Simulation summary

According to rev-vdW-DF2, the elementary step N<sub>2</sub>H<sub>4</sub>* → 2 NH<sub>2</sub>* over Ru(0001) in the presence of 2.5 coadsorbed acac ligands per nm² (1.59 nm² cell, acac: acetylacetonate) (remark: this method missed its lab check on clean surfaces' barriers; any barrier to entering the layer is left out) has a transition-state energy relative to the gas-phase reactant of -1.58 eV.
According to scalar-relativistic LDA, an isolated Ca⁰–Br⁰ atom pair (lowest electronic state found, classical scattering by the repulsive part of the potential, by centre-of-mass energy) (remark: not checked against measurements) has a momentum transfer cross-section σ<sub>mt</sub> at a collision energy of 100 eV of 4.15 Å², a momentum transfer cross-section σ<sub>mt</sub> at a collision energy of 300 eV of 2.43 Å², a momentum transfer cross-section σ<sub>mt</sub> at a collision energy of 1000 eV of 1.18 Å² and a momentum transfer cross-section σ<sub>mt</sub> at a collision energy of 3000 eV of 0.576 Å².
At the transition-state theory on rev-vdW-DF2//r2SCAN+rVV10 (no better than guessing on published processes) level, the initial uptake of MoCl5 after the inhibitor ethanol (100 Pa; a full layer wherever it stays) on bare Mo(110) surface versus an amorphous Si<sub>3</sub>N<sub>4</sub> surface with 4.3 NH<sub>2</sub> per nm² and 4.3 NH per nm² (precursor at 10 Pa) (remark: this method missed its lab check on sticking probabilities; first steps on ideal surfaces, not a film's selectivity; one patch of a glass that a learned potential made; the limits are for a further step that takes 1 s or no time; the slab has a lower form; this approach missed its lab check on selectivity; uptake on Mo(110) is rough; uptake on Si3N4 is rough) shows a lower limit of log10 r<sub>uptake</sub>(Mo(110)) − log10 r<sub>uptake</sub>(Si<sub>3</sub>N<sub>4</sub>) at 550 °C of 0.3 and an upper limit of the log10 uptake-rate ratio Mo(110)/Si<sub>3</sub>N<sub>4</sub> at 550 °C of 1.4.
At the B3LYP-D4/C-PCM level, the intermediate in the aqueous cleavage of the Si-Si bond of SiF-Si under the dimer of a nine-atom cage cut from Si(100) and capped with H (a cluster model of silicon) by water (3 further explicit waters, in pure water, direct path with no adduct; at this point: with the bond broken and a new group on the center) shows a silicon–silicon separation along the bond to the leaving group of 3.953 angstrom, a silicon–oxygen distance in the new bond of 1.661 angstrom and a ∠(new bond, bond to LG) of 51 degrees.
At the r2SCAN+rVV10 level, the anatase polymorph of TiO<sub>2</sub> with 1 Al and 1 Sb incorporated substitutionally at Ti sites for every 16 formula units (lowest arrangement found, stress-free, space group Pmm2) (remark: not checked against measurements) shows a shortest unit-cell edge of 3.773 angstrom, an intermediate lattice parameter of 3.775 angstrom, a length of the longest unit-cell vector of 9.557 angstrom, a unit-cell volume per formula unit (V/Z) of 34.03 Å^3 and a maximum displacement from an ideal lattice site of 0.09 angstrom.
At the rev-vdW-DF2 level, CH<sub>3</sub>CH(O)CH<sub>2</sub>NCH/δ-Ni<sub>2</sub>Si(100) (Ni-terminated, axes b < a < c) (remark: this method missed its lab check) shows an E<sub>form</sub> using CH<sub>4</sub>, NH<sub>3</sub>, H<sub>2</sub>O and H<sub>2</sub> gases as references of 3.27 eV.
According to HSE06 ΔSCF on r2SCAN geometries, an O atom (of a hydroxyl; neighbours Zn at 1.98 Å (which has 3 O), In at 2.18 Å (5 O), Zn at 2.21 Å (5 O); H at 1.012 Å; 1.01 Å from the defect) at an O vacancy holding two H (charge +2; as one H on metal and a hydroxyl; the missing O was bonded to 1 In and 3 Zn; nearest metals Zn at 1.9 Å, Zn at 1.9 Å, In at 2.4 Å, Zn at 2.5 Å and Zn at 3.0 Å) in amorphous In-Zn oxide (In:Zn = 1:3) (remark: a learned potential made the glass; without the cell's charged background, about 0.2 eV higher per unit of positive charge) has a ΔBE(O 1s) relative to the O mean in the defect-free film of 1.34 eV.
At the r2SCAN+rVV10//rev-vdW-DF2 level, the reaction Ni(CH2CHCH2)(Cp)* → Ni(CH2CHCH)(Cp)* + H* on Si-terminated NiSi2(111) (remark: this method puts whole depositions too far uphill) shows a reaction energy at infinite separation of the adsorbed species of -0.58 eV.
According to r2SCAN on r2SCAN+rVV10 cells, the amorphous form of La<sub>2</sub>O<sub>3</sub> (remark: a learned potential made the glass) has a static dielectric constant of 26.45 and an electronic dielectric constant of 4.24.
At the ωB97M-V//PBE0-D3(BJ) level, the gas-phase reaction Rh(C5Me5)(chd) + H2 → RhH(chd) + C5Me5H (chd: 1,3-cyclohexadiene) (remark: not checked against measurements; unsure, as CCSD(T) disagrees) shows a ΔH<sub>rxn</sub> at 298 K of 239.0 kJ mol⁻¹, a reaction Gibbs energy, Δ<sub>r</sub>G, at T = 298 K and p = 1 bar of 215 kJ mol⁻¹, a reaction Gibbs energy, Δ<sub>r</sub>G, at T = 500 K and p = 1 bar of 198 kJ mol⁻¹ and a reaction Gibbs energy, Δ<sub>r</sub>G, at T = 700 K and p = 1 bar of 182 kJ mol⁻¹.
At the LAK on r2SCAN geometries level, an In atom (neighbours O at 2.08, 2.12, 2.14, 2.17 and 2.18 Å; nearest metal Zn at 3.05 Å; 5.16 Å from the defect) at an O vacancy (charge +1; the missing O was bonded to 3 Zn; nearest metals Zn at 1.7 Å, Zn at 1.8 Å, Zn at 2.1 Å, Zn at 2.9 Å and Zn at 3.2 Å) in amorphous ternary oxide containing indium and zinc in a mole ratio of 1 to 2 (remark: a learned potential made the glass; it may ionize in a larger cell; this form is never the stable one in HSE06) shows a s-channel spin population in the atom's projector augmented-wave sphere of 0.003 electrons, an α minus β p-electron population in the atom's PAW sphere of 0.003 electrons and a d-orbital spin population in the atom's PAW sphere of 0.001 electrons.
At the HSE06 ΔSCF on r2SCAN geometries level, a random atom in amorphous ternary oxide containing gallium and zinc in a mole ratio of 1 to 2 (defect-free) (remark: not checked against measurements; a learned potential made the glass) shows a Zn 2p core-level binding energy shift relative to the Zn average in the defect-free film (minimum over 4 sites) of -0.03 eV, an E<sub>b</sub>(Zn 2p, highest of 4 sites) − E<sub>b</sub>(Zn 2p, defect-free film mean) of 0.35 eV and a Zn 2p ΔBE spread (1σ over 4 sites) of 0.18 eV.